Task: estimate the r2SCAN+rVV10 result for LaSiBi (Cmcm).
Answer: volume per atom 28 Å^3/atom

Task: estimate the r2SCAN+rVV10 result for tetragonal GaFr2Cl5 (I4mm, No. 107).
Answer: volume per atom 35 Å^3/atom